{"formula": "MgSr", "sg": "No. 221", "xc": "DFT (PBEsol)", "V/N [Å³/atom]": 35.2}
{"formula": "Mg2Zn3Se3Te2", "sg": "No. 160", "xc": "GW (G0W0@r2SCAN)", "theoretical direct gap E_g,dir [eV]": 1.836}